Simulation summary

Q: What does r2SCAN+rVV10 give for a lone Ti adatom on biaxially stretched graphene (3% tensile strain)?
A: The distance to the nearest C atom (at its lowest site) is 2.33 Å, the height above the clean surface's outermost atom (at its lowest site) is 1.79 Å, the Bader charge (at its lowest site) is 1.01 e and the magnitude of its Hirshfeld spin moment (at its lowest site) is 2.40 μB.